Crystal, System, Functional, Remark, "ICOHP_avg of unbroken back bonds to Ge and Si (pre-modification, surface Si that bonds to 1 added Br) [eV]", "Average ICOHP of intact back bonds to Ge and Si after modification, for surface Si bonded to 1 added Br [eV]"
"initially bare Si0.5Ge0.5(100), with buckled dimers (p(2×2)), after adsorbing 6.5 Br per nm²", lateral cell area of 1.23 nm², r2SCAN+rVV10, from a provisional projection; one random arrangement of the alloy, -5.56, -5.25